Calculated properties

| Crystal | Symmetry | Functional | Formation energy per atom [eV atom⁻¹] | experiment |
|---|---|---|---|---|
| tetravanadium heptoxide (V4O7) | P-1 | vdW-DF-cx | -2.47 | formation enthalpy -635 kcal/mol, or -2.5 eV/atom (298 K) |